DFT results

alpha-alumina, H–F complex (H_i–F_O), charge +1, spin 1/2, about C1 symmetry, nucleus: O with 4 Al at 1.87 to 1.97 Å and 1 H at 2.06 Å, 2.06 Å from the atom with the most spin by r²SCAN on HSE06 geometries (remark: this charge is never the stable one) => ¹⁷O quadrupole coupling constant 2.13 MHz, local spin population from Voronoi analysis 0.048 electrons
amorphous ternary oxide containing indium and gallium in a mole ratio of 3 to 1, O atom (of a hydroxyl; neighbours In at 2.08 Å (which has 6 O), In at 2.17 Å (6 O), In at 2.18 Å (6 O); H at 1.058 Å; 1.06 Å from the defect) at interstitial H (charge -1; as a hydroxyl; nearest metals Ga at 2.5 Å, Ga at 2.5 Å, In at 2.5 Å, In at 2.6 Å and In at 2.7 Å) by LAK on r²SCAN geometries (remark: such values missed their lab check; a learned potential made the glass; metals trap two of the electrons, and in HSE06 such forms are almost never as stable as charge +1; the sign means little, as η is near 1) => electric quadrupole coupling constant C_Q of the O-17 nucleus 1.40 MHz, quadrupole asymmetry parameter η 0.94
aluminum arsenide, 300 K, relaxation-time approximation by PBEsol (partly with r²SCAN force constants) + Boltzmann transport (3- and 4-phonon and isotope scattering) => phonon frequency f_10 at 10% of the accumulated κph 0.81 THz, phonon frequency f_50 at 50% of the accumulated κph 2.1 THz, phonon frequency f_90 at 90% of the accumulated κph 3.7 THz
Sn-substituted perovskite SrTiO3 (5 Sn on Ti sites per 8 formula units), one quasi-random cell, stress-free by HSE06 on r²SCAN+rVV10 geometries (remark: not checked against measurements) => excess energy over a mechanical mixture of 0.375 perovskite SrTiO3 and 0.625 perovskite SrSnO3 35.6 meV per formula unit
gas-phase dissociative ionization e⁻ + FeCpH → FeH⁺ + Cp + 2 e⁻ by B2GP-PLYP-D3(BJ)//ωB97X-D3(BJ) (remark: not checked against measurements) => 0 K thermochemical threshold energy 11.18 eV
1T-hafnium disulfide (P-3m1), Zn incorporated on the Hf sublattice (ZnHf) by DD-RSH-CAM => (0/2-) thermodynamic transition level above the valence band edge 0.65 eV, (0/2-) thermodynamic transition level below the conduction band edge 1.39 eV
product complex of the gas-phase ligand exchange Pt(acac)2 + Zn(C2H5)2 → Pt(C2H5)(acac) + Zn(C2H5)(acac), singlet; acac: acetylacetonate by ωB97M-V//ωB97X-D3(BJ) (remark: not checked against measurements) => enthalpy relative to the separated reactants at 298 K -124.8 kJ mol⁻¹
Ru (P63/mmc), Li on Ru's site by LAK + defect scattering theory => isotropic average of the dilute-limit defect resistivity per at.% 6.38 μΩ cm per at.%
SiI2N(C(CH3)(NCH(CH3)2))(CH(CH3)2)* decomposition to SiI2* and iPr-amd* on CoSi(100) with Co/Si termination, iPr-amd: N,N'-diisopropylacetamidinate by rev-vdW-DF2 (remark: the barrier may be too low, as DFT didn't follow the whole path) => r(N···Si) of the scissile bond in the transition structure 3.03 angstrom, magnitude of the TS imaginary frequency with the slab atoms held fixed 30 cm-1, net Bader charge of the adsorbate at the transition state -0.62 e, zero-point energy contribution to the forward activation barrier -0.03 eV
interstitial H in the Si3N4/Si(001) interface region, 1.6 Å into the Si from interface 2, bonded to 2 Si at charge +1, bonded to 1 Si at charge -1 by HISS (remark: one site in one model; the same calculation in HSE06 missed its lab check) => effective U for charge state 0 -0.13 eV
amorphous In-Ga-Zn oxide (In:Ga:Zn = 1:3:2), In atom (neighbours O at 2.14, 2.24, 2.25, 2.28, 2.28 and 2.30 Å; nearest metal In at 3.33 Å; 5.19 Å from the defect) at an O vacancy holding one H (charge 0; as H on metal; the missing O was bonded to 2 Ga and 1 Zn; nearest metals Ga at 1.8 Å, Ga at 1.9 Å, Zn at 2.6 Å, Ga at 3.5 Å and Zn at 3.6 Å) by HSE06 on r²SCAN geometries (remark: not checked against measurements; a learned potential made the glass; this method's Ga and In couplings were 30 to 70% too small in two measured radicals; the isotropic part lacks core polarization; this form is never the stable one in HSE06) => isotropic hyperfine interaction with the indium-115 nucleus 53.5 MHz, ¹¹⁵In HFCC (smallest-magnitude principal component) 52.6 MHz, second-strongest principal hyperfine coupling to the indium-115 nucleus 52.7 MHz, ¹¹⁵In hyperfine interaction along the principal axis of strongest coupling 55.1 MHz
an isolated pair of neutral Na and Ta atoms, lowest electronic state found, positive if the Ta end is positive by scalar-relativistic r²SCAN => net electric dipole at a pair distance of 0.25 Å -0.15 D, net electric dipole at a pair distance of 0.3 Å 0.54 D, net electric dipole at a pair distance of 0.35 Å 0.00 D, net electric dipole at a pair distance of 0.4 Å -0.39 D, net electric dipole at a pair distance of 0.45 Å -0.97 D, net electric dipole at a pair distance of 0.5 Å -1.96 D
a free-standing (110) film of 8 cation layers cut from polar orthorhombic (Pca21) ZrO2, polar axis c, with 4 H2O taken up on each face per 37 Å² cell by LDA on r²SCAN+rVV10 geometries (remark: not checked against measurements) => ΔE vs. bulk m-phase (P21/c) and free H2O at 0 K -292.3 meV per cation, bulk energy of the parent phase with respect to monoclinic P21/c bulk 40.1 meV per cation
SOCl2 adsorbed on hydroxylated m-HfO2(-111), 2.3 terminal + 2.3 bridging OH nm⁻², coverage 0.76 per nm², intact by RPBE-D3//r²SCAN+rVV10 (remark: not checked against measurements; partly dissociated, with a bond stretched by over 18%; at best metastable, as a reacted form is lower in r2SCAN+rVV10) => E_ads (negative for stable adsorption) -0.81 eV
gaseous MoCp(CO), name: carbonyl(cyclopentadienyl)molybdenum by binary-encounter-Bethe (BEB) theory on Hartree-Fock orbitals with an ωB97M-V threshold (remark: not checked against measurements; Hartree-Fock's electronic state may differ from DFT's; a ground state's spin is unsure) => total cross section for ionization by electron impact at 50 eV 18.3 Å², total cross section for ionization by electron impact at 70 eV 19.3 Å², total cross section for ionization by electron impact at 100 eV 18.9 Å², total cross section for ionization by electron impact at 200 eV 15.1 Å², total cross section for ionization by electron impact at 500 eV 8.93 Å², total cross section for ionization by electron impact at 1000 eV 5.44 Å²
polar orthorhombic (Pca21) Hf0.5Zr0.5O2, clamped to the polar phase's (111) plane at -3% biaxial strain, in its own lowest orientation, one quasi-random Hf16Zr16O64 cell by r²SCAN+rVV10 => effective number of nearest neighbors of Hf 6.7, mean Hf bond length 2.110 angstrom, effective number of nearest neighbors of Zr 6.8, mean Zr bond length 2.123 angstrom, effective number of nearest neighbors of O 3.4, mean O bond length 2.115 angstrom